Computed values

Li<sub>i</sub> in tetragonal F<sub>2</sub>Mg (at the defect's most favorable μ limit) was studied in r²SCAN with HSE06 band edges (remark: further charges may be stable), where its E<sub>form</sub> (E<sub>F</sub> at midgap) equals -1.35 eV.

A substitutionally disordered alloy of Ti<sub>3</sub>Te<sub>3</sub>Se (space group #12) was studied in r²SCAN+rVV10, where its volume per atom equals 23.5 Å³ per atom.